DFT results

| Crystal | Space group | System | Theory | Remark | Binding energy of the solute–vacancy pair (positive values mean binding) [eV] |
|---|---|---|---|---|---|
| RhSi | Pnma, #62 | vacancy-assisted Co migration, on Rh's site, paired with a vacancy of Rh, axes b < a < c | PBEsol on r2SCAN geometries | not checked against measurements | 0.11 |